We ran HSE on a Hf atom (bonded to 6 O at 1.94 to 2.44 Å; 2.0 Å from the defect's centre; 3.4 Å into the amorphous HfO2 from the SiO2/HfO2 interface nearest the channel's upper face) at an O vacancy (charge +2; 3.5 Å into the amorphous HfO2 from the SiO2/HfO2 interface nearest the channel's upper face) in a stack of HfO$_{2}$/SiO$_{2}$/(110) Si heterostructure (remark: one small model of the interface; includes a wider rearrangement of the stack; atoms move off their sites; the defect has rebonded away from its first site) and found that its Hf IAO charge (ground state) is 1.53 e.
When a Hf atom (bonded to 7 O at 2.06 to 2.30 Å; 1.8 Å from the defect's centre; 3.0 Å into the amorphous HfO2 from the interface) at an O vacancy with added 2 H (charge +2; 1.4 Å into the amorphous HfO2 from the interface) in a stack of HfO$_{2}$ on (001)-oriented Si is calculated with HSE (remark: one small model of the interface; the passivant doesn't stay bonded at the defect), the Hf IAO charge (ground state) is 1.57 e.
When a Hf atom (bonded to 6 O at 2.00 to 2.37 Å; 2.3 Å from the defect's centre; 3.6 Å into the amorphous HfO2 from the interface) at an O vacancy with added 2 H (charge +4; 5.3 Å into the amorphous HfO2 from the interface) in a stack of amorphous HfO2 on amorphous InGaZnO4 is calculated with HSE (remark: one small model of the interface; includes a wider rearrangement of the stack; the passivant doesn't stay bonded at the defect), the Hf IAO charge (ground state) is 1.58 e.